First-principles data

When copper diffusing interstitially in iridium monosilicide (space group Pnma) (short axis b, intermediate axis a, long axis c) is calculated with r2SCAN, the net Bader charge of the Cu atom in the transition state is -0.02 e, the local magnetic moment on Cu in the transition state is 0 μB, the saddle-point relaxation volume is 12.6 Å^3, the d_min(Cu-Si) at the TS is 2.17 Å and the d_min(Cu-Ir) at the TS is 2.43 Å.
We ran r2SCAN on cleavage through a sheet of Cu on Co sites in the (111) plane of CoSi2 (space group Fm-3m) (fluorite-type structure, 2.05 Cu per nm² or 1 per 4 primitive cells of the plane, neutral cell, cut between atomic planes 1.53 Å apart, with Si outermost on both sides, with Cu on the relaxed surface after cleaving) and found that its Cu Bader charge is -0.63 e, its shortest Cu-Si interatomic distance is 2.347 Å and its Cu height above the topmost host atom is -0.56 Å.
When a surface Cu atom (bonded to 9 Cu, and to Mo of the adsorbate; level with the adsorbate-free surface's top heavy atom) beside the adsorbed product of the step MoCl4* → MoCl3* + Cl* (earlier: MoCl5 dissociates at its bond to Cl) on adsorbate-free Cu(111) (θ = 1.14 nm⁻²) is calculated with r2SCAN on r2SCAN+rVV10 geometries (remark: the product may have lower forms), the ground-state Bader charge of Cu is -0.03 e and the final-state Bader charge of Cu, including the core-hole charge is 0.46 e.
When a surface Cu atom (bonded to O, and to C of the adsorbate; 0.5 Å below the adsorbate-free surface's top heavy atom) beside intact adsorbed Mo(CO)6 on bare, unpassivated (111) Cu2O (θ = 0.81 nm⁻²) is calculated with r2SCAN on r2SCAN+rVV10 geometries (remark: another termination may be more stable; the surface is metastable, as it has a lower form; partly dissociated, with a bond stretched by over 18%; includes a rearrangement of the slab; a bond of the surface opens), the ground-state Bader charge of Cu is 0.45 e.
When Zr on Hf's site next to interstitial Cu in monoclinic HfO2 (space group P21/c) (charge +1, atom: Cu with 4 O at 1.91 to 2.44 Å, 2 Hf at 2.57 to 2.68 Å and 1 Zr at 2.70 Å, part of the defect) is calculated with r2SCAN, the ground-state Bader charge of Cu is 0.64 e.
When an extra Cu atom in amorphous HfAl2O5 (charge +1, mean over cells) is calculated with r2SCAN (remark: a learned potential made the glass), the Bader charge of copper (Cu) at the beginning of the diffusion hop is 0.67 e, the N↑ − N↓ in the initial state of migration is 0.0 μB, the nearest-neighbor distance of Cu in the initial state of migration is 1.91 Å and the E_strain of the glass (initial state of migration) is 0.43 eV.